First-principles data

compound & space group & system & method & remark & result & experimental value \\
\hline
AcPtI & - & ultrathin sheet & r²SCAN & - & IP 5.0 eV & - \\
GeO2 & Ima2 & B substituting for Ge, 1 in 12 & DD-r2SCANH & - & calculated largest gap near EF 6.232 eV; calculated electronic gap between occupied and empty levels 6.232 eV; net spin magnetization integrated over the cell 1 Bohr magnetons; max. atomic spin moment ms 0.486 Bohr magnetons & undoped GeO2 (rutile, P42/mnm): band gap = 4.68 eV \\
BaNb4O6 & P4/mmm & - & PBEsol+DMFT & - & largest lasting magnetic moment of any d shell in the paramagnetic regime 0.132 Bohr magnetons; largest instantaneous d-shell magnetic moment 1.544 Bohr magnetons & - \\
CaNb2Ru3 & P4/mmm, No. 123 & - & r²SCAN & - & atomic volume 17 Å³/atom & - \\
Sc2Se3 (010) & P2_1/m, No. 11 & slab thickness = 3.8 Å & HSE03 & - & calculated direct band gap 2.580 eV & bulk Sc2Se3 (Fddd): band gap = 2.13 eV \\
ordered Ta0.25Nb0.75Co & Pm, No. 6 & - & HSE06 & - & calculated bandgap 0.0 eV & - \\
ordered W2.5Mo0.5Al & P-4m2, No. 115 & neutral Mo vacancy, 32-atom simulation cell, with respect to the elemental phases & HSE06 & doubtful: it includes the strain energy of another functional's geometry & E_f 4.1 eV & - \\
SrScPd2Al & I-4m2, No. 119 & neutral Sr self-interstitial, 25-atom simulation cell, with respect to the elemental phases & r²SCAN & - & E_f 3.7 eV & - \\
Ti2Ni3Cu3 (10-10) & R32, No. 155 & slab thickness = 3.9 Å & HSE06 & - & work function Φ 3.9 eV & - \\
ScCoBN & P4/nmm, No. 129 & neutral O interstitial, supercell size: 32 atoms & PBEsol & - & near-Fermi-level density of states (DOS, window half-width ≈ 0.4 eV) 0.335 states/eV per atom & - \\
RbKMgH4 & I4mm & neutral K vacancy, 63-atom cell, from the pure elements & PBEsol+D3 & doubtful: it includes the strain energy of another functional's geometry & E_f 3.5 eV & - \\
Ba2Si3O8 (001) & P2_1/c, No. 14 & slab thickness = 13.9 Å & vdW-DF2 & doubtful: it includes the strain energy of another functional's geometry & surface energy per unit area 1.2 J/m² & - \\
LaNi4Au & P-6m2 & neutral Ni vacancy (8-fold site), 36-atom cell, from the pure elements & PBEsol & - & E_f 1.3 eV & - \\
MnCoPtAl (110) & F-43m, No. 216 & slab thickness = 4.2 Å & r²SCAN & - & work function Φ 4.6 eV & - \\
SrAgCuSi2 & I-4m2, No. 119 & Zn dopant on an Ag site, substituted fraction x = 1/5 & r²SCAN & - & a 4.267 Å; c-axis lattice parameter 10.22 Å; average nearest-neighbor distance at the 4-coordinate dopant site 2.495 Å; volume change per atom -0.757 % & - \\
As8Te3 & C2/m & - & LDA & doubtful: the average over energy may be far from the value at the Fermi level itself, and can even change the other way & near-Fermi-level density of states (DOS, window half-width ≈ 0.4 eV) 0.210 states/eV per atom & - \\